DFT results

MgTiIrGa (No. 216) (under uniaxial strain of -1% in the [111] direction) was studied in mTASK, where its calculated bandgap energy equals 1.46 eV.